Computed values

Compound & Symmetry & System & Theory & Remark & Result \\
\hline
amorphous SnO2 & - & one triplet O2 molecule, at one cell's bottleneck, in a ring of 5 Sn and 5 O atoms, centred 1.43 Å from the nearest atom of the undisturbed glass, closest contact O to O 2.15 Å & r²SCAN on r²SCAN+rVV10 geometries & not checked against measurements; a learned potential made the glass; the search can miss sites where the gas takes an electron or reacts & energy barrier for permeation from the gas phase to the highest saddle point on the most favourable path through the glass 3.19 eV; migration barrier from the lowest-energy site to the highest saddle point on the most favorable path through the glass 2.20 eV \\
NbN (niobium(III) nitride) & Fm$\bar{3}$m & in compression along [100], other stresses relaxed & DFT (r2SCAN) & in r2SCAN the structure is unstable, or nearly so, even before it's strained & lateral strain ε$_{lat}$ parallel to [010] at 0.8% axial shortening 0.1 %; lateral strain ε$_{lat}$ parallel to [010] at 2% axial shortening 0.4 %; lateral strain ε$_{lat}$ parallel to [010] at 4% axial shortening 0.8 %; lateral strain ε$_{lat}$ parallel to [010] at 6% axial shortening 1.2 %; lateral strain ε$_{lat}$ parallel to [010] at 8% axial shortening 1.8 %; lateral strain ε$_{lat}$ parallel to [010] at 10% axial shortening 2.4 % \\
underdense amorphous InGaZnO$_{4}$ of density 5.24 g/cm³ & - & O atom (neighbours Zn at 1.90 Å (which has 4 O), In at 2.03 Å (5 O), In at 2.12 Å (3 O); 3.9 Å from the defect) at an O vacancy holding one H (charge 0; as H on metal; the missing O was bonded to 2 Ga and 1 Zn; nearest metals Ga at 1.8 Å, Ga at 1.8 Å, In at 3.0 Å, Zn at 3.1 Å and Zn at 4.0 Å) & HSE06 on r²SCAN geometries & not checked against measurements; a learned potential made the glass; this form is never the stable one in HSE06 & A$_{iso}$(¹⁷O) -60.5 MHz; ¹⁷O hyperfine tensor eigenvalue closest to zero -48.9 MHz; intermediate-magnitude ¹⁷O A-tensor principal component -49.6 MHz; largest-magnitude ¹⁷O A-tensor principal component -83.1 MHz \\
Si (elemental silicon) & - & defect pair of a substitutional As atom and a N interstitial (As$_{Si}$–N$_{i}$), net spin 0 μB at charge +2 and 1 μB at charge +1 & HISS & one charge is never the lowest (negative U); the pair isn't bound at some charges; such values missed their lab check & vertical emission energy for radiative electron capture at charge state +2 0.94 eV; Franck-Condon photoionization energy for electron release from charge +1 1.21 eV; classical (Franck-Condon) emission energy for radiative hole capture at charge +1 0.21 eV; vertical optical ionization energy, hole to the valence band, initial charge state +2 0.48 eV \\
unsupported (0001) nanosheet of 10 cation layers taken from the wurtzite polymorph of ZnO (P6_3mc) & - & 2×2 cell, with 2 × (F⁻ added on the positive face and H⁺ added on the negative face) per 36 Å² cell & r²SCAN on r²SCAN+rVV10 geometries & not checked against measurements; sensitive to the arrangement of H & vacuum-level shift on going from the negatively to the positively polarised face 2.50 eV \\
an O vacancy with 2 Al in place of 2 Hf beside it near the interface of amorphous HfO2 on amorphous SiO2 & - & 1.2 Å into the amorphous HfO2 from interface 1 & DFT (r2SCAN) & one site in one model; a nearby site is lower; a lower state of another sort isn't counted; a lower structure may be missing; includes a wider rearrangement of the stack; not checked against measurements & passivation reaction energy (negative if exothermic) exchanging atoms with fcc Al and hcp Hf (Fermi level at mid-gap of amorphous HfO2) 1.66 eV \\
a-GaZnO (Ga:Zn = 1:1) & - & Ga atom (with a share of the trapped electrons; neighbours O at 1.86, 1.87 and 1.89 Å; nearest metal Ga at 2.58 Å; 2.88 Å from the defect) at interstitial H (charge -1; as a hydroxyl; nearest metals Zn at 2.6 Å, Ga at 2.6 Å, Zn at 2.7 Å, Zn at 2.8 Å and Ga at 2.9 Å) & r²SCAN ΔSCF & not checked against measurements; a learned potential made the glass; metals trap two of the electrons; without the cell's charged background, about 0.2 eV higher per unit of positive charge & ΔE$_{B}$(Ga 2p) with respect to the pristine-film Ga average -0.46 eV \\
a-GaZnO (Ga:Zn = 2:1) & - & Ga atom (bonded to 4 O; 3.57 Å from the defect) at an O vacancy holding one H (charge -1; as H on metal; the missing O was bonded to 3 Ga; nearest metals Ga at 1.5 Å, Ga at 1.7 Å, Ga at 2.1 Å, Zn at 3.6 Å and Ga at 3.6 Å) & DFT (r2SCAN) & not checked against measurements; a learned potential made the glass; metals trap two of the electrons; without the cell's charged background, about 0.2 eV higher per unit of positive charge; with the core hole its sign may differ & Ga 1s XPS binding energy shift (initial-state approximation) referenced to the mean of all Ga sites in the defect-free film 0.07 eV; defect-induced initial-state shift in the Ga 1s binding energy of the same atom -0.30 eV \\
H-terminated 4H-SiC(0001) (one H per surface Si atom) & - & etch step (*C)3Si• + CH2F2(g) → (*C)3SiF + CH2F(g) (the dangling bond taking F from CH2F2), 0.98 nm² cell & rev-vdW-DF2//r²SCAN+rVV10 & r2SCAN+rVV10 missed its lab check on barriers; on the hexagonally stacked one of this polytype's two terraces; semilocal DFT tends to lower or remove radicals' barriers & activation barrier relative to the adsorbed reactants 0.63 eV; E$_{TS}$ (relative to separated reactants) 0.49 eV; reverse barrier from the adsorbed products 1.87 eV; effective activation energy E$_{a}$,eff (largest rise from any state to any subsequent state, desorption included) 0.63 eV \\
aqueous-phase Si–N bond breaking by H$_{3}$PO$_{4}$ in silicon nitride modeled by the Si(NH$_{2}$)(OH)$_{2}$-NH$_{2}$ cluster & - & 3 further explicit waters, etchant at 1 mol/L, associative path & PBE0-D3(BJ)/SMD//B3LYP-D4 & this method missed its lab check; in ωB97M-V/SMD it lies below a neighboring minimum, so is no barrier from that side & TS2 free energy referenced to the free reactants (H-transfer step, T = 25 °C) -33.3 kJ/mol \\
β-Si3N4 & P63/m & Ir on Si's site, charge +1, no free-carrier scattering, 1e20 defects/cm³ & r²SCAN + T-matrix and Boltzmann transport & this method missed its lab check on dopants that give free carriers; the defect's scattering is probably a little low; this method makes the pure crystal's conductivity far too high & mean inverse phonon lifetime at 2 THz from defect-induced force-constant changes alone 1.3 ns⁻¹; mean inverse phonon lifetime at 3 THz from defect-induced force-constant changes alone 16 ns⁻¹; mean inverse phonon lifetime at 4 THz from defect-induced force-constant changes alone 37 ns⁻¹; mean inverse phonon lifetime at 6 THz from defect-induced force-constant changes alone 170 ns⁻¹; mean inverse phonon lifetime at 8 THz from defect-induced force-constant changes alone 150 ns⁻¹; mean inverse phonon lifetime at 12 THz from defect-induced force-constant changes alone 120 ns⁻¹ \\
(10$\bar{1}$4)-oriented MnCl$_{2}$ surface & - & reaction Mn* + 2 Cl* + 2 iPrOH(g) → Mn vacancy + Mn(OiPr)2(g) + 2 HCl(g) at a top Mn atom (originally bonded to 5 Cl), 1.58 nm² cell & r²SCAN+rVV10 & this method missed its lab check on which materials etch & net reaction energy per atom removed 4.51 eV \\
amorphous form of In$_{2}$O$_{3}$ & - & In atom (bonded to 6 O at 2.07 to 2.34 Å), defect-free, quenched sample 6 & r²SCAN with semicore states & such values missed their lab check, which had only other elements; a learned potential made the glass & indium-115 quadrupolar coupling C_Q 191 MHz \\
a-InGaZnO (In:Ga:Zn = 1:4:1) & - & In atom (bonded to 5 O; 3.36 Å from the defect) at interstitial H (charge -1; as a hydroxyl; nearest metals Zn at 2.4 Å, Ga at 2.5 Å, Zn at 2.6 Å, Ga at 2.6 Å and In at 3.1 Å) & LAK on r²SCAN geometries & such values missed their lab check, which had only other elements; a learned potential made the glass; metals trap two of the electrons, and in HSE06 such forms are almost never as stable as charge +1; includes a lasting rearrangement of the glass & indium-115 quadrupolar coupling C_Q -181 MHz \\
H-covered GaN(000-1) & - & reaction AlCH3(g) + H* → AlH(CH3)* (insertion in a surface bond) at a surface N atom, H on three top atoms in four, 1.05 nm² cell & transition-state theory on HSE06-D3(BJ)//r²SCAN+rVV10 & not checked against measurements & log10(k/s⁻¹) from the adsorbed state at 700 °C 8.9; log10(k/s⁻¹) from the adsorbed state at 900 °C 9.7; log10(k/s⁻¹) from the adsorbed state at 1100 °C 10.2 \\
amorphous Ga-Zn oxide (Ga:Zn = 1:2) & - & O atom (bonded to 1 Ga and 3 Zn; 3.72 Å from the defect) at interstitial H (charge -1; as a hydroxyl; nearest metals Zn at 2.5 Å, Ga at 2.5 Å, Zn at 2.6 Å, Zn at 2.7 Å and Zn at 3.0 Å) & DFT (r2SCAN) & not checked against measurements; a learned potential made the glass; metals trap two of the electrons, and in HSE06 such forms are almost never as stable as charge +1; includes a lasting rearrangement of the glass; without the cell's charged background, about 0.2 eV higher per unit of positive charge; with the core hole its sign may differ & O 1s XPS binding energy shift (initial-state approximation) referenced to the mean of all O sites in the defect-free film 0.22 eV; defect-induced initial-state shift in the O 1s binding energy of the same atom 0.14 eV \\